{"compound": "Na₄Si₂Te₅", "space_group": "P-1, No. 2", "method": "r2SCAN+rVV10", "Bader volume averaged over Na sites [Å³]": 10.5, "Bader volume averaged over Si sites [Å³]": 16.4, "Bader volume averaged over Te sites [Å³]": 50.8}
{"compound": "Rh5CuZn2B2", "space_group": "P4/mbm", "method": "DFT-r2SCAN", "Bader volume averaged over Rh sites [Å³]": 15.2, "Bader volume averaged over Cu sites [Å³]": 10.8, "Bader volume averaged over Zn sites [Å³]": 11.0, "Bader volume averaged over B sites [Å³]": 6.3}
{"compound": "PrNiGe", "space_group": "Pnma, No. 62", "method": "DFT-r2SCAN", "Bader volume averaged over Pr sites [Å³]": 20.1, "Bader volume averaged over Ni sites [Å³]": 16.5, "Bader volume averaged over Ge sites [Å³]": 21.6}
{"compound": "Ba₂AuIn₂", "space_group": "C2/m, No. 12", "method": "DFT-r2SCAN", "Bader volume averaged over Ba sites [Å³]": 31.6, "Bader volume averaged over Au sites [Å³]": 33.0, "Bader volume averaged over In sites [Å³]": 37.5}
{"compound": "NbCo₆Ga₅", "space_group": "Cmmm, No. 65", "method": "DFT-r2SCAN", "Bader volume averaged over Nb sites [Å³]": 12.6, "Bader volume averaged over Co sites [Å³]": 12.3, "Bader volume averaged over Ga sites [Å³]": 12.0}
{"compound": "CaTa₂O(P₄O₁₃)(P₂O₇)", "space_group": "C2/m, No. 12", "method": "DFT-r2SCAN", "Bader volume averaged over Ca sites [Å³]": 12.1, "Bader volume averaged over Ta sites [Å³]": 9.1, "Bader volume averaged over P sites [Å³]": 2.8, "Bader volume averaged over O sites [Å³]": 17.2}
{"compound": "Hf₂Ta₃Ge₄", "space_group": "P2₁/c, No. 14", "method": "DFT-r2SCAN", "Bader volume averaged over Hf sites [Å³]": 14.9, "Bader volume averaged over Ta sites [Å³]": 15.7, "Bader volume averaged over Ge sites [Å³]": 19.4}
{"compound": "EuIn₂P₂", "space_group": "P6₃/mmc, No. 194", "method": "r2SCAN+rVV10", "Bader volume averaged over Eu sites [Å³]": 19.8, "Bader volume averaged over In sites [Å³]": 24.8, "Bader volume averaged over P sites [Å³]": 28.4}
{"compound": "ordered Hf₀.₅Zr₀.₅N", "space_group": "R-3m, No. 166", "method": "DFT-r2SCAN", "Bader volume averaged over Hf sites [Å³]": 10.8, "Bader volume averaged over Zr sites [Å³]": 11.8, "Bader volume averaged over N sites [Å³]": 12.3}
{"compound": "Ba₂NiPd", "space_group": "R3m, No. 160", "method": "r2SCAN+rVV10", "Bader volume averaged over Ba sites [Å³]": 45.4, "Bader volume averaged over Ni sites [Å³]": 20.8, "Bader volume averaged over Pd sites [Å³]": 26.8}
{"compound": "La₂NiRh₄P₃", "space_group": "P-4m2, No. 115", "method": "DFT-r2SCAN", "Bader volume averaged over La sites [Å³]": 19.4, "Bader volume averaged over Ni sites [Å³]": 12.2, "Bader volume averaged over Rh sites [Å³]": 17.3, "Bader volume averaged over P sites [Å³]": 16.1}
{"compound": "CaMgCu", "space_group": "P2₁/c, No. 14", "method": "DFT-r2SCAN", "Bader volume averaged over Ca sites [Å³]": 16.0, "Bader volume averaged over Mg sites [Å³]": 15.4, "Bader volume averaged over Cu sites [Å³]": 37.6}
{"compound": "ZrRhGa", "space_group": "P-62m, No. 189", "method": "DFT-r2SCAN", "Bader volume averaged over Zr sites [Å³]": 13.7, "Bader volume averaged over Rh sites [Å³]": 21.0, "Bader volume averaged over Ga sites [Å³]": 15.9}
{"compound": "Ca₂Pt₇AlAs₃", "space_group": "I-4m2, No. 119", "method": "DFT-r2SCAN", "Bader volume averaged over Ca sites [Å³]": 12.9, "Bader volume averaged over Pt sites [Å³]": 21.2, "Bader volume averaged over Al sites [Å³]": 5.7, "Bader volume averaged over As sites [Å³]": 17.6}
{"compound": "Y₃Pd₂Zn", "space_group": "P-3m1, No. 164", "method": "DFT-r2SCAN", "Bader volume averaged over Y sites [Å³]": 16.2, "Bader volume averaged over Pd sites [Å³]": 28.9, "Bader volume averaged over Zn sites [Å³]": 24.6}
{"compound": "C4H7Cl3O", "space_group": "P21/c", "method": "r2SCAN+rVV10", "Bader volume averaged over C sites [Å³]": 8.7, "Bader volume averaged over H sites [Å³]": 6.5, "Bader volume averaged over O sites [Å³]": 17.9, "Bader volume averaged over Cl sites [Å³]": 28.5}